First-principles data

ZrSi2 [Cmcm], C trapped at a vacancy of Zr, C next to 3 Si and 1 Zr / DFT (r2SCAN) / shortest C-Si distance 1.83 Å / shortest C-Zr distance 2.30 Å / distance of C from the nearest ideal Zr site (a vacated one) 1.60 Å